DFT results

the gas-phase dissociation BMe(OEt) → B(OEt) + CH3
functional: PBE0-D3(BJ)//ωB97X-D3(BJ)
remark: not checked against measurements
bond dissociation energy at 0 K: 2.61 eV

single Mg atom on freestanding pristine monolayer 1T-PtSe₂, at its adsorption site
functional: r2SCAN+rVV10
remark: this method missed its lab check
distance from the sheet's mid-plane: 2.70 Å